According to LAK + defect scattering theory, interstitial Al (Al_i) in AuAl (P2_1/m) (unit cell angle β = 92°) (remark: not checked against measurements) has an isotropic average of the dilute-limit defect resistivity per at.% of 8.74 μΩ cm per at.%.